[DFT-LDA] CaBa₃SbTe₂Cl [Immm, #71] (remark: doubtful: it includes the strain energy of another functional's geometry): energy of mixing from Ba4SbTe2Cl and Ca4SbTe2Cl in the I4/mmm structure = 38.39 meV/atom